{"compound": "CuMg2InSe4", "space_group": "Cm, #8", "system": "gap: HSE06, wavelength: 2000, height: 400", "method": "MPB, on r2SCAN with the gap of HSE06", "minimum pitch between two waveguides at 2000 nm [nm]": 1936}
{"compound": "ScNbO4", "space_group": "Cmcm", "system": "gap: own, wavelength: 2000, height: 400", "method": "MPB, on r2SCAN", "minimum pitch between two waveguides at 2000 nm [nm]": 2198}